Calculated properties

* La4O4SeS in P2/m: DFT (PBE) E_form -3.1 eV per atom
* Zn15Ni2Ca2 in R-3m: DFT (r2SCAN) crystallographic density Dx 6.74 g/cm³, E_compound − E_competing phases 62 meV per atom, cohesive energy 2.07 eV per atom, DOS at EF 0.30 per eV per atom
* Mg3SrGeN4 in Cm: DFT (r2SCAN) crystallographic density Dx 4.07 g/cm³, E_compound − E_competing phases 66 meV per atom, cohesive energy 4.16 eV per atom
* CuBaTeO4 in Cc: r²SCAN+rVV10 V/N 16 Å³/atom